optB86b-vdW predicts that trigonal tungsten molybdenum sulfide WMoS₄ (No. 164) has a volume of 17.9 Å³ per atom.
PBE+U gives rhombohedral manganese niobium oxide MnNbO₃ (No. 161) a magnetic moment of 0.80 μB per atom.
MACE-MPA-0 (machine-learned potential) predicts that GaYN2 (P3m1) has a lowest optical phonon at the zone centre (negative if imaginary) of 122.3 cm⁻¹.
DFT-PBEsol gives ZrTa4W3C8 (R3m) a lattice constant a of 3.136 Å, a lattice constant c of 61.38 Å, a density of 13.94 g/cm³, a mean distance to the nearest neighbour of 2.199 Å, a shortest distance from W to its first shell of neighbours of 2.166 Å and a longest distance from W to its first shell of neighbours of 2.214 Å.